Computed values

r2SCAN with HSE06 band edges gives vanadium at the Ta position in wolframite-type gallium tantalate (space group P2/c) (remark: further charges may be stable) an emission width at 300 K (hole capture at charge -1) of 0.62 eV.
hybrid DFT (HSE06) gives CuAlTeSe (110) (space group Cc) (terminated by Te over Al, from the bulk band edges) an ionization potential of 5.74 eV.
DFT (r2SCAN) gives BaMn3(PO4)3 (011) (space group Imma) (terminated by a half layer of MnO4 over 2 Mn) a tensile surface stress averaged over directions of -0.5 N/m.
r2SCAN with HSE06 band edges gives Li at the Ca position in calcium indium sulfide (CaIn2S4) (space group Cccm) (remark: further charges may be stable) a zero phonon line (electron capture at charge 0) of 2.59 eV, a relaxation energy (electron capture at charge 0) of 0.75 eV, a mean phonon energy (electron capture at charge 0) of 24 meV, a lower bound on the Huang Rhys factor (electron capture at charge 0) of 31.6, a classical barrier to nonradiative capture (electron capture at charge 0) of 1.13 eV and an emission peak if radiative (electron capture at charge 0) of 1.84 eV.
DFT (r2SCAN) gives tetragonal yttrium oxyfluoride (100) (terminated by YOF over YOF, from the bulk band edges) an electron affinity of -0.26 eV.
DFT (r2SCAN) predicts that a random alloy of Sc0.125Y0.875AlO3 (space group Pnma) has a mean nearest neighbour distances (Sc–O) of 2.33 Å and a mean nearest neighbour distances (Y–O) of 2.40 Å.
r2SCAN with HSE06 band edges predicts that Cl on O's site in strontianite (SrCO3) (space group Pnma) (site 4c at 0.1 0.25 0.59) has a unpaired electrons (charge +1) of 0.00, a unpaired electrons (charge 0) of 1 and a unpaired electrons (charge -1) of 0.00.
DFT (r2SCAN) gives Zr6CN3 (01-12) (space group R3) (terminated by 2 Zr over CN) a work function of 2.95 eV.